{"compound": "zinc-blende GaAs", "space_group": "F-43m", "system": "Ga on As's site next to N on As's site, charge 0, spin 1, about Cs symmetry, nucleus: As with 4 Ga at 2.45 to 2.47 Å, 4.02 Å from the atom with the most spin, mean of 2 alike, the higher in isotropic coupling's size of 2 such", "method": "hybrid DFT (HSE06)", "remark": "the ground state is unsure", "⁷⁵As nuclear quadrupole coupling constant [MHz]": 21.8, "η": 0.47, "local spin population from Voronoi analysis [electrons]": 0.052, "spin-up minus spin-down s occupation in the atom's PAW sphere [electrons]": 0.003, "p-orbital spin population in the atom's PAW sphere [electrons]": 0.026, "d-orbital spin population in the atom's PAW sphere [electrons]": 0.001}